Calculated properties

compound & space group & system & theory & remark & result \\
\hline
(100)-oriented Mg$_8$Pd$_2$Sn$_3$ surface & Cmmm & film 4.3 angstroms in thickness & r²SCAN & - & electronic density of states near the Fermi level (within about 0.2 eV) 0.304 states/eV per atom \\
SrCa3Cu4 & P3m1 & (11-20) surface, 6.2 Å film & r²SCAN & doubtful & electronic density of states near the Fermi level (within about 0.2 eV) 0.636 states/eV per atom \\
RhPdBi4 & P4/mmm & (101) surface, 7.7 Å film & LDA & - & electronic density of states near the Fermi level (within about 0.2 eV) 0.542 states/eV per atom \\
MoCu$_4$ & I4/mmm & - & r2SCAN+SOC & - & electronic density of states near the Fermi level (within about 0.2 eV) 0.401 states/eV per atom \\
(110)-oriented AuCu$_4$ surface & I4/m & film 8.3 angstroms in thickness & HSE & doubtful & electronic density of states near the Fermi level (within about 0.2 eV) 0.268 states/eV per atom \\
(100)-oriented MgYSc surface & P4/nmm & film 8.4 angstroms in thickness & v2-sregTM & - & electronic density of states near the Fermi level (within about 0.2 eV) 1.421 states/eV per atom \\
(100)-oriented Y$_2$RhNiAl surface & Imm2 & film 6.2 angstroms in thickness & r2SCAN+rVV10 & - & electronic density of states near the Fermi level (within about 0.2 eV) 0.648 states/eV per atom \\
PdIn$_4$ & P4/nbm & - & r²SCAN & doubtful & electronic density of states near the Fermi level (within about 0.2 eV) 0.385 states/eV per atom \\
Ta$_3$WRu$_2$ & - & (101) film, ≈9-Å-thick layer, film plane {310} in the underlying cubic frame, outermost Ru exchanged for Cu & HSE03 & - & electronic density of states near the Fermi level (within about 0.2 eV) 0.607 states/eV per atom \\
(100)-oriented IrCuB surface & Fdd2 & film 8.6 angstroms in thickness & HSE & - & electronic density of states near the Fermi level (within about 0.2 eV) 0.226 states/eV per atom \\
(101)-oriented Mg$_4$AlSn surface & P4/mmm & film 3.9 angstroms in thickness & vdW-DF-C09 & - & electronic density of states near the Fermi level (within about 0.2 eV) 0.548 states/eV per atom \\
Hf$_6$ZnSn$_2$ & - & (10-10) film, ~13 Å thick, indexed on the ordered crystal's axes & HSEsol & doubtful: the average over energy may be far from the value at the Fermi level itself, and can even change the other way & electronic density of states near the Fermi level (within about 0.2 eV) 0.682 states/eV per atom \\
Mn3Co & P63/mmc & - & LDA (VWN) & - & electronic density of states near the Fermi level (within about 0.2 eV) 1.126 states/eV per atom \\
(100)-oriented BaIr$_2$BAs surface & I4mm & film 11.9 angstroms in thickness & MS-PBEl & - & electronic density of states near the Fermi level (within about 0.2 eV) 0.357 states/eV per atom \\
HfCrSi & Pnma & (010) surface, 5.1 Å film & GGA-PBEsol & doubtful & electronic density of states near the Fermi level (within about 0.2 eV) 0.724 states/eV per atom; spin polarization near E$_F$ 5.02 %; highest spin magnetic moment among all atomic sites 2.285 μB \\
(10$\bar{1}$0)-oriented Pd$_2$Bi surface & P$\bar{6}$2m & film 13.3 angstroms in thickness & r²SCAN & - & electronic density of states near the Fermi level (within about 0.2 eV) 0.457 states/eV per atom \\